Computed values

HSE06 on r²SCAN+rVV10 geometries run on a free-standing (110) film of 3 cation layers cut from cubic (Fm-3m) HfO2, bare, held to its symmetry (remark: not checked against measurements; keeps its phase only while its symmetry is held; the k-mesh can miss a band edge) finished: EA (bulk band edge, mean of both faces) = 0.89 eV
harmonic transition-state theory on optB88-vdW//rev-vdW-DF2 run on the reaction Mo(NH3)F6* → MoF6* + NH3* on Mo/N-terminated β-Mo2N(001) (remark: the same calculation in rev-vdW-DF2 missed its lab check on barriers) finished: decadic logarithm of the forward rate coefficient in s⁻¹ at 200 °C = 4.0, decadic logarithm of the forward rate coefficient in s⁻¹ at 300 °C = 5.8, decadic logarithm of the forward rate coefficient in s⁻¹ at 400 °C = 7.1
r2SCAN run on F-43m InP host with tin incorporated at 1.56% of the indium lattice positions (3.1×10²⁰ cm⁻³), without spin-orbit coupling, r2SCAN+rVV10 cell size and shape kept as before doping, periodically spaced neutral dopants (remark: the same calculation in HSE06 missed its lab check) finished: increase in the optical gap ΔE_g,opt (undoped host, rigid bands, equal electron density) = 0.893 eV, optical effective mass for the same electron doping modeled by a rigid Fermi-level shift in the undoped host = 0.258 m0, unscreened plasma energy E_p for an equal density of conduction electrons in the frozen band structure of the undoped crystal = 1.28 eV
PBEsol run on B2 NiAl in Pm-3m, P on Al's site (remark: not checked against measurements) finished: defect relaxation volume = -2.0 Å3, dE_f/dε for biaxial strain in the (001) plane, tension positive = 15 meV/%, dE_f/dε (uniaxial stress ∥ [100], tensile ε > 0) = 4 meV/%
rev-vdW-DF2//r²SCAN+rVV10 run on silanol-terminated alpha-cristobalite SiO2 (101) surface, 4.9 OH nm⁻², all single silanols, etch step (*O)2ZrF2 + HF(g) → (*O)ZrF3···*OH (HF adding across the Zr-O back bond; once the site has reacted with 1 HF; Zr in place of the reacting Si atom; the site also has a dative bond to *OH), surface unit cell of 1.63 nm² (remark: r2SCAN+rVV10 missed its lab check on barriers) finished: reaction barrier with respect to the adsorbed reactant = 0.21 eV, saddle-point energy relative to the separated reactants = -0.38 eV, reverse reaction barrier = 0.27 eV
r2SCAN run on GaN (gallium mononitride) in P63mc, ordered alloy with Cd substituting for 1 of 8 Ga atoms, wurtzite phase, neutral Ga7CdN8 cell with P3m1 symmetry, sheared on the (10-10) plane in the [-12-10] direction, all other stresses relaxed to zero (remark: run without spin, though a magnetic state lies lower at the highest stress) finished: volumetric strain at a shear strain of 21% = -1.3 %, volumetric strain at a shear strain of 24.5% = -2.0 %, volumetric strain at a shear strain of 28% = -2.8 %
B2GP-PLYP-D3(BJ)//ωB97X-D3(BJ) run on gas-phase dissociative ionization e⁻ + SiMe2(NiPr2) → SiMe2 + NiPr2⁺ (rearranged) + 2 e⁻ (remark: not checked against measurements) finished: thermochemical onset at 0 K = 7.90 eV
r2SCAN run on a-Ga-Zn-O (cation ratio Ga:Zn = 1:1), Ga atom (neighbours O at 1.79, 1.86, 1.89 and 1.90 Å; nearest metal Ga at 2.96 Å; 5.03 Å from the defect) at an O vacancy (charge +1; the missing O was bonded to 1 Ga and 2 Zn; nearest metals Zn at 1.6 Å, Zn at 2.0 Å, Ga at 2.8 Å, Ga at 3.2 Å and Ga at 3.4 Å) (remark: a learned potential made the glass; this form is never the stable one in HSE06) finished: local s spin magnetization inside the PAW sphere = 0.002 electrons, p contribution to the atom's net spin in its projector augmented-wave (PAW) sphere = 0.002 electrons, atomic d spin population ρ_d within the PAW radius = 0.000 electrons
one-shot HSE06 on r²SCAN+rVV10 orbitals and geometries run on M-phase (P21/c) ZrO2 (-111) film with 5 layers of metal ions and vacuum on both sides, 1×2 surface cell, no adsorbates (remark: this method missed its lab check; the k-mesh can miss a band edge) finished: ionisation energy I from bulk E_v (mean of top and bottom faces) = 7.89 eV
harmonic transition-state theory on r²SCAN+rVV10//rev-vdW-DF2 run on the reaction SiH2CH2CHCH2* → SiHCH2CHCH2* + H* on Co/Si-terminated CoSi2(110) (remark: the same calculation in rev-vdW-DF2 missed its lab check on barriers) finished: decadic logarithm of the forward rate coefficient in s⁻¹ at 200 °C = 11.8, decadic logarithm of the forward rate coefficient in s⁻¹ at 300 °C = 12.1, decadic logarithm of the forward rate coefficient in s⁻¹ at 400 °C = 12.3
harmonic transition-state theory on rev-vdW-DF2 run on surface reaction CCHCHCC_ads → CHCHC_ads + C2_ads on RuAl(100), Al termination (remark: this method missed its lab check on barriers) finished: decadic logarithm of the forward rate coefficient in s⁻¹ at 200 °C = 2.8, decadic logarithm of the forward rate coefficient in s⁻¹ at 300 °C = 4.7, decadic logarithm of the forward rate coefficient in s⁻¹ at 400 °C = 6.1, log10 of the reverse rate coefficient in s⁻¹ per surface site at 300 °C, for unit coverages of the reacting species = 8.5
HSE06 (partly with r²SCAN force constants) + T-matrix and Boltzmann transport run on 4H-carborundum, Na(C) defect, 4H polytype, hexagonal C site, charge state +3, Na relaxed off-center, resembling a vacancy-interstitial pair, free-carrier scattering neglected, directionally averaged (remark: the same calculation in r2SCAN missed its lab check on dopants that give free carriers; the defect's scattering is probably a little low; from a small supercell, whose images affect the defect strongly) finished: defect concentration giving Δκ_L/κ_L,0 = −10% at room temperature = 1.6e+18 cm^-3, defect concentration giving Δκ_L/κ_L,0 = −50% at room temperature = 2.6e+19 cm^-3
HSE06 run on HfO2/SiO2 gate stack on Si0.5Ge0.5(001) biaxially strained to Si, Si atom (bonded to 2 O at 1.62 to 1.65 Å and 2 Si at 2.38 to 2.40 Å; 0.3 Å into the Si0.5Ge0.5 from the Si0.5Ge0.5/SiO2 interface at the channel's lower face) in a stack (remark: one small model of the interface; the alloy is an ordered stand-in) finished: IAO-derived net atomic charge q(Si) in the ground state = 1.08 e
PBE0-D3(BJ) run on the gas-phase reaction VF4 → VF3 + F finished: initial-state V-F bond length for the ligand that is lost = 1.717 Å, total WMBO to the leaving ligand = 0.88, relaxed stretching force constant of the bond being broken = 491 N/m, sum of Bader atomic charges over the leaving ligand in the reactant = -0.59 e, bond snapping energy (electronic, unrelaxed fragments) = 490 kJ mol⁻¹
optB88-vdW//rev-vdW-DF2 run on surface decomposition of SiBrI2* to SiBrI* + I* on the Si termination of tetragonal-phase MoSi2(112) (remark: not checked against measurements) finished: Δ_rE for separately adsorbed species = -0.40 eV
LAK on r²SCAN geometries run on SiGe (F-43m) with In on 3.7% of the Si sites (8.7×10²⁰ cm⁻³), ordered alloy, periodic array of neutral dopants, at the undoped r2SCAN lattice, no spin-orbit coupling (remark: the same calculation in HSE06 missed its lab check) finished: computed band gap change of the undoped host at the same hole concentration in a jellium background = 0.018 eV, optical mass of the pristine host at the same hole density with compensating jellium = 0.343 m0, unscreened Drude plasma frequency of the pure host with equivalent jellium-compensated hole doping = 1.87 eV
HSE06 at r²SCAN's lattice run on MgO (magnesium monoxide), B(Mg)–B(Mg), C2 geometry, q = 0 (remark: the structure may be metastable in r2SCAN) finished: defect bond length d_B-O (shortest) = 1.493 Å, 2nd shortest d(B–O) at the defect = 1.494 Å
scalar-relativistic LDA run on an isolated pair of neutral Nb and Hg atoms, lowest electronic state found, head-on collision, by centre-of-mass energy (remark: not checked against measurements) finished: r_min at 1000 eV = 0.734 Å, r_min at 3000 eV = 0.535 Å
ωB97X-D3(BJ) run on gaseous RuMe3⁺, triplet, cation of: trimethylruthenium finished: Ru partial atomic charge (Hirshfeld) = 0.77 e, minimum Hirshfeld partial charge on any one CH3 ligand = 0.06 e, most positive net charge on a single CH3 ligand from Hirshfeld population analysis = 0.09 e, Hirshfeld ρ_s(Ru) = 1.86, lowest net spin N_α − N_β on one Me ligand (Hirshfeld partitioning) = 0.01, max. Hirshfeld spin population per Me ligand = 0.06
ωB97X-D3(BJ) run on gaseous SiMeCl, name: chloro(methyl)silicon finished: silicon–carbon distance = 1.885 Å, silicon–chlorine distance = 2.089 Å, angle between the Si–C and Si–Cl bonds = 98 deg
RPBE ΔSCF on r²SCAN+rVV10 geometries run on Mo(110) with half a monolayer of O adsorbed at three-fold hollows in a (2×1) pattern, C atom (bonded to 3 H and Si; one of 3 alike) of intact adsorbed SiMe3Cl, θ = 0.89 nm⁻² (remark: not checked against measurements; at best metastable, as a reacted form is lower; the hole is probably overscreened in this small cell) finished: binding-energy shift ΔE_B of the C 1s level from that of C bound to 3 H and Si in gaseous (CH3)3SiCl after addition of the adsorbate-free surface's work function φ = -0.73 eV
r²SCAN with a full core hole run on amorphous In-Zn oxide (In:Zn = 1:3), O atom (neighbours Zn at 1.87 Å (which has 3 O), Zn at 2.06 Å (5 O), In at 2.09 Å (5 O), Zn at 2.13 Å (5 O); 2.45 Å from the defect) at an O vacancy (charge +2; the missing O was bonded to 1 In and 3 Zn; nearest metals Zn at 2.0 Å, Zn at 2.3 Å, In at 2.6 Å, Zn at 2.7 Å and Zn at 3.3 Å) (remark: such values missed their lab check; a learned potential made the glass) finished: O K-edge NEXAFS onset shift referenced to the same atom without the defect = 0.07 eV, ΔE_centroid (O K-edge XAS, relative to the same atom without the defect) = 0.18 eV
r²SCAN+rVV10 with PBEsol's Born charges and ε∞ run on SrHfO3 with the perovskite structure, (001) thin film at a biaxial misfit strain of +1%, Pnma symmetry, a ≤ b in pseudocubic notation, single-domain state at 0 K, mechanically clamped (remark: not checked against measurements) finished: cross-plane relative permittivity ε_r from the D–E chord between ±1 MV/cm = 26.7, P(1 MV/cm) − P(0) along the film normal = 2.28 μC/cm², energy density ∫E dP on charging to 1 MV/cm along the surface normal = 1.14 J/cm³
r²SCAN molecular dynamics run on hydrogen-terminated silicon (111) surface (one H per topmost atom) after replacing 5.2 hydrogen atoms per square nanometer with fluorine, recoil ejection of SiF from the surface, 1.15 nm² cell, 0 K, initial velocity along the outward normal given to the whole SiF unit, which is anchored by 3 Si-Si bonds and whose Si sits 1.62 Å below the top atom (remark: this method missed its lab check on differences between elements' cohesive energies; the threshold for a recoil of one of its atoms alone could be quite different) finished: minimum recoil energy for ejection = 7.26 eV, recoil-threshold to frozen-atom-removal energy ratio = 1.18
r²SCAN on r²SCAN+rVV10 geometries run on bare alpha-Al2O3 (0001), surface O atom (bonded to H and 3 Al; 0.1 Å below the adsorbate-free surface's top heavy atom) beside reacted HBr (split into Br (on Al) and H (on O)), θ = 0.73 nm⁻² (remark: other products may be lower) finished: net Bader charge of the oxygen atom in the ground state = -1.52 e, Bader charge of O with the core hole (hole charge included) = -0.97 e
rev-vdW-DF2//r²SCAN+rVV10 run on (110)-oriented rutile TiO2 with a bare surface, ligand transfer O* + NbF5 → O-NbF4* + F*, which hands F to a top Ti atom (originally bonded to 5 O), surface unit cell of 1.15 nm² (remark: not checked against measurements; sensitive to the slab's thickness) finished: E_ads of the reactant prior to reaction (more negative = stronger binding) = -1.54 eV, energy of reaction, separated reactants to product = -1.67 eV, reaction energy relative to the separated reactants, at the most favorable site found = -2.34 eV
a collision-limit estimate on ωB97M-V//PBE0-D3(BJ) run on the gas-phase reaction Rh(Me-amd)(C2H4)2 → Rh(Me-amd)(C2H4) + C2H4, Me-amd: N,N'-dimethylacetamidinato (remark: not checked against measurements) finished: log10 of the upper-bound first-order rate constant (s⁻¹) in the high-pressure limit at 200 °C = 2.3, log10 of the upper-bound first-order rate constant (s⁻¹) in the high-pressure limit at 300 °C = 5.1, log10 of the upper-bound first-order rate constant (s⁻¹) in the high-pressure limit at 400 °C = 7.1
PBEsol on HSE06 geometries run on SiO2 on Si0.75Ge0.25(001) biaxially strained to the Si lattice constant, mean line of the regular Si atoms inside the amorphous SiO2 in a stack (remark: one small model of the interface; the alloy is an ordered stand-in; the frozen core made Si's shifts 12% too large in test molecules) finished: standard deviation of the site-resolved initial-state Si 2p XPS shifts = 0.22 eV
ωB97M-V//ωB97X-D3(BJ) run on gaseous AlH2(NMe3), name: dihydrido(trimethylamine)aluminium finished: Al 3p contribution to the orbital from which the electron is removed in vertical ionisation = 62 %, Al 3s contribution to the orbital from which the electron is removed in vertical ionisation = 19 %, H 1s contribution to the orbital from which the electron is removed in vertical ionisation = 10 %, fraction of the vertically ionized orbital outside the occupied free-atom shells = 7 %, root-mean-square radius of the orbital emptied on vertical ionisation = 1.8 Å
ωB97M-V//ωB97X-D3(BJ) run on formation of the SiBr3⁺/H⁻ ion pair in electron collisions with free SiHBr3 molecules (remark: not checked against measurements) finished: thermochemical onset at 0 K = 10.53 eV
ωB97X-D3(BJ) run on intermediate of the gas-phase ligand exchange Nb((CH3)3CN)(N(CH3)2)3 + AlH3 → NbH((CH3)3CN)(N(CH3)2)2 + AlH2(N(CH3)2), S = 0, new bonds formed and old bonds not yet broken finished: entropy change from the isolated reactants at 298 K and 1 bar = -166.7 J/(mol K), r(Nb–Al) for the extra bond linking the two reactants = 2.94 Å, Nb-Al MBO (additional reactant–reactant bond) = 0.22, Hirshfeld partial charge summed over the first reactant's atoms = 0.19 e
RPBE//r²SCAN+rVV10 run on TiN(100) surface without adsorbates, reaction HfCl3* → HfCl2* + Cl* (further dissociation; following HfCl4 → HfCl3* + Cl*; the grafted Hf is bonded to one N of the surface), surface cell area 1.16 nm² (remark: not checked against measurements; a lower path may exist) finished: E_a,rev = 0.16 eV